Simulation summary

zinc-blende GaAs (F-43m), N on As's site next to O on As's site, charge +1, Cs symmetry, local vibrational mode: the highest of 6, mainly a stretch of Ga-N
functional: r2SCAN
share of the mode's kinetic energy (on the defect's N): 0.92
share of the mode's kinetic energy (on a Ga 1.97 Å from the defect's N): 0.07
angle of the motion from a ⟨111⟩ direction (for the defect's N): 19 degrees

wurtzite GaN (P63mc), As on N's site next to B on Ga's site, charge +1, Cs symmetry, local vibrational mode: the 5th highest of 7, mainly a stretch of As-B, in a phonon gap
functional: r2SCAN
share of the mode's kinetic energy (on the defect's B): 0.35
share of the mode's kinetic energy (on an N 1.58 Å from the defect's B, the higher in share of 2 such): 0.34
share of the mode's kinetic energy (on an N 1.58 Å from the defect's B, the lower in share of 2 such): 0.08
share of the mode's kinetic energy (on an N 1.57 Å from the defect's B): 0.06
angle of the motion from the c axis (for the defect's B): 56 degrees

ZnO, Li on the Zn site, charge -1, C3v symmetry, local vibrational mode: the highest of 2, 2-fold degenerate, in a phonon gap
functional: r2SCAN
share of the mode's kinetic energy (on an O 1.97 Å from the defect's Li, the highest in share of 3 such): 0.17
share of the mode's kinetic energy (on an O 1.97 Å from the defect's Li, the 2nd highest in share of 3 such): 0.16
share of the mode's kinetic energy (on an O 1.97 Å from the defect's Li, the 3rd highest in share of 3 such): 0.16
share of the mode's kinetic energy (on the defect's Li): 0.12
share of the mode's kinetic energy (on a nearby Zn, the highest in share of 3 such): 0.04
share of the mode's kinetic energy (on a nearby Zn, the 2nd highest in share of 3 such): 0.04

zinc-blende InP (F-43m), Be on In's site next to N on P's site, charge +2, Cs symmetry, local vibrational mode: the 8th highest of 9 found about its light atoms, in a phonon gap
functional: r2SCAN
share of the mode's kinetic energy (on a P 1.62 Å from the defect's N): 0.26
share of the mode's kinetic energy (on the defect's N): 0.18
share of the mode's kinetic energy (on the defect's Be): 0.10
share of the mode's kinetic energy (on a nearby In, the higher in share of 2 such): 0.07
share of the mode's kinetic energy (on a nearby In, the lower in share of 2 such): 0.06
share of the mode's kinetic energy (on a P 2.16 Å from the defect's Be, the higher in share of 2 such): 0.06

4H-SiC, Mg on the Si site, 4H polytype, charge -1, nearly C3v symmetry, local vibrational mode: the 4th highest of 4, mostly of atoms other than the defect's Mg, in a phonon gap
functional: r2SCAN
share of the mode's kinetic energy (on a C 2.15 Å from the defect's Mg): 0.60
share of the mode's kinetic energy (on a nearby Si, the highest in share of 3 such): 0.08
share of the mode's kinetic energy (on a nearby Si, the 2nd highest in share of 3 such): 0.07
share of the mode's kinetic energy (on a nearby Si, the 3rd highest in share of 3 such): 0.07
share of the mode's kinetic energy (on the defect's Mg): 0.03

2H-MoS2 (P63/mmc), F on S's site next to O on S's site, 2H polytype, at the measured lattice, charge +1, C3v symmetry, local vibrational mode: the highest of 3, shared by the defect's F and O
functional: r2SCAN
share of the mode's kinetic energy (on the defect's O): 0.75
share of the mode's kinetic energy (on the defect's F): 0.18
share of the mode's kinetic energy (on a Mo 2.04 Å from the defect's O): 0.02
angle of the motion from the c axis (for the defect's O): 0 degrees

α-Al$_2$O$_3$ (R-3c), pair made of a native O interstitial and La on the Al site, charge 0, C1 symmetry, local vibrational mode: the 2nd highest of 2, mainly a stretch of Al-O
functional: r2SCAN
remark: may lie within the host's longitudinal optical band
share of the mode's kinetic energy (on an Al 1.73 Å from the defect's O): 0.20
share of the mode's kinetic energy (on the defect's O): 0.16
share of the mode's kinetic energy (on a nearby O, the higher in share of 2 such): 0.07
share of the mode's kinetic energy (on a nearby O, the lower in share of 2 such): 0.07
share of the mode's kinetic energy (on an O 1.43 Å from the defect's O): 0.02

diamond-cubic Ge (Fd-3m), Si on Ge's site next to interstitial Li, at the measured lattice, charge +1, C2v symmetry, local vibrational mode: the 2nd highest of 6
functional: r2SCAN
share of the mode's kinetic energy (on the defect's Si): 0.72
share of the mode's kinetic energy (on a Ge 2.41 Å from the defect's Si, the higher in share of 2 such): 0.09
share of the mode's kinetic energy (on the defect's Li): 0.08
share of the mode's kinetic energy (on a Ge 2.41 Å from the defect's Si, the lower in share of 2 such): 0.08
angle of the motion from a ⟨110⟩ direction (for the defect's Si): 4 degrees